First-principles data

formula; symmetry; system; functional; result
Mo2CuAl; I4/mmm; -; MS-B86bl; volume 14.4 Å³ per atom
Li3BrICl; Cc; -1.5% biaxial strain in the (100) plane; GW (G0W0@r2SCAN); computed smallest direct gap 6.994 eV
YScZnAg; F-43m, no. 216; -; vdW-DF3-opt1; lowest optical phonon at the zone centre (negative if imaginary) 84.19 cm⁻¹
ordered Cs0.5Rb1.5Se; P-4m2, no. 115; -; rMS-RPBEl; volume 49.3 Å³ per atom